DFT results

Crystal; Symmetry; Case; Theory; Remark; Result
diamond cubic Si; Fd-3m; (111) surface, 6.3 Å film, hydrogen-capped; DFT-LDA; -; ionization energy 5.0 eV
La2Sn3Zn6; P-62m; -; vdW-DF2; -; density of states within about 0.4 eV of the Fermi level 0.364 states/eV per atom
HfSb2Zn(11-20) surface; R3m; 4.5 Å thick; DFT (PBE); -; "mean distance to the nearest neighbour 2.714 Å; distance between the film's outermost nuclei 2.489 Å; shortest distance between two atoms 2.663 Å"
Ga3InSe2Te2; P3m1; neutral interstitial Ga, 32 atoms per supercell, pure elements as reference; SevenNet-l3i5+D3(BJ) (machine-learned potential); -; defect formation energy 0.6 eV
ordered MoS0.5Te1.5; P3m1; neutral S vacancy, 24-atom host supercell; DFT-LDA; doubtful; "net spin moment of the cell 0.112 μB; largest spin moment on one atom 0.042 μB"
Ba2O6SnTi; Amm2; -; DFT (PBEsol); -; "lattice constant a 8.054 Å; lattice constant b 5.774 Å; lattice constant c 5.795 Å; density 6.621 g/cm³; mean distance to the nearest neighbour 2.125 Å; mean distance from Sn to its 6 nearest neighbours 2.057 Å"
ordered RbBr0.5I0.5(110) surface; P4/mmm; 17.7 Å thick; WC; -; ionization energy 5.8 eV
Au2CuIn; P4/mmm; neutral Cu vacancy, +1% biaxial strain in the (001) plane, 32-atom supercell; DFT (PBE); -; "mean outward shift of the defect site's first shell of neighbours 0.000 Å; largest shift of a host atom 0.146 Å"
B2 CoTi; Pm-3m; (110) surface, 4.2 Å film; DFT (PBE); -; "mean distance to the nearest neighbour 2.390 Å; distance between the film's outermost nuclei 2.150 Å; shortest distance between two atoms 2.390 Å"
HfZrC2; Pmmn; (010) surface, 7.0 Å film; DFT (PBEsol); -; "mean distance to the nearest neighbour 2.268 Å; distance between the film's outermost nuclei 4.611 Å; shortest distance between two atoms 2.219 Å"
CIn2S; R3m; -; PET-OMat-S (machine-learned potential); -; elastic constant C44 20.88 GPa
AuNa2; I4/mcm; -; DFT (PBEsol); -; density of states within about 0.4 eV of the Fermi level 0.300 states/eV per atom
MgO3Zn2; R3; neutral O vacancy (site 1 of 4), 24 atoms per supercell, pure elements as reference; DFT (PBEsol); -; defect formation energy 3.9 eV
ordered MoSe1.4Te0.6; Cm; -; PET-OMAD-S+D3(BJ) (machine-learned potential); -; lowest optical phonon at the zone centre (negative if imaginary) 51.60 cm⁻¹
LiAuO; Cmme; -; DFT (PBE); -; "computed widest gap near the Fermi level 1.192 eV; computed gap between filled and empty levels 1.192 eV"
Pb2SeSnTe2(10-10) surface; P-3m1; 7.8 Å thick; PET-OMat-S (machine-learned potential); -; surface energy 0.3 J/m2
Bi2LaLi3; -; thin film exposing the (10-10) face, thickness ≈ 12 Å, In substituted for the outermost Li; HSE06 hybrid DFT; -; computed band gap 0.0 eV
WCr2P3; P-6m2; -; r2SCAN+rVV10; -; density of states within about 0.4 eV of the Fermi level 0.500 states/eV per atom
Hf2KLaO6; I-42m; -; DFT (PBEsol); -; computed smallest direct gap 4.108 eV
HfO4W(001) surface; P2_1; 5.2 Å thick; PET-MAD-S 1.6 (machine-learned potential); -; surface energy 2.3 J/m2
Se4SnZr; P2/m; substitutional Bi on the Sn site, site fraction 1/4; PBE+D3(BJ); -; "lattice constant a 5.940 Å; lattice constant b 3.797 Å; lattice constant c 6.782 Å; mean distance from the doped site to its 6 nearest neighbours 2.892 Å; change in volume per atom 1.331 %"
O2Si(100) surface; I4_1/amd; 7.0 Å thick; r2SCAN meta-GGA; -; "mean distance to the nearest neighbour 1.692 Å; distance between the film's outermost nuclei 5.454 Å; shortest distance between two atoms 1.618 Å"
monoclinic CLi2O3; -; neutral Li vacancy, 36 atoms per supercell, pure elements as reference; DFT (PBE); -; defect formation energy 4.7 eV
ordered Sn0.5Ge0.5O; P4/nmm; -; B3LYP; -; "computed widest gap near the Fermi level 2.370 eV; computed gap between filled and empty levels 2.370 eV"
Th2SeS5; Pm; sheet, 2 layers; r2SCAN+D3(BJ); -; hole mass (harmonic mean over directions) 0.803 m_e
NiSe; R3m; neutral Se-on-Ni antisite, 30-atom supercell, Se-rich conditions; DFT (PBEsol); -; defect formation energy 1.8 eV
rutile VO2; P42/mnm; (001) surface, 4.2 Å film; WC; -; "density of states within about 0.2 eV of the Fermi level 0.353 states/eV per atom; spin polarisation near the Fermi level 98.41 %; largest spin moment on one atom 0.777 μB"
Co9Ta2W; R3m; -; PET-OMat-S (machine-learned potential); -; volume 12 Å³/atom
MoTaZr(010) surface; Cmmm; 6.9 Å thick; DFT (PBE); -; density of states within about 0.2 eV of the Fermi level 1.518 states/eV per atom
ordered Ta0.5Nb0.5Al3; C2/m; substitutional Hg on the Al site (next to 8 Al, 2 Nb and 2 Ta), site fraction 1/36; DFT (PBEsol); -; substitution energy 1.2 eV
SrB6; Pm-3m; (110) surface, 14.7 Å film; DFT (PBEsol); -; surface energy 3.1 J/m2
CoFeNi(010) surface; Imm2; 7.0 Å thick; DFT (PBEsol); -; "mean distance to the nearest neighbour 2.427 Å; distance between the film's outermost nuclei 5.218 Å; shortest distance between two atoms 2.411 Å"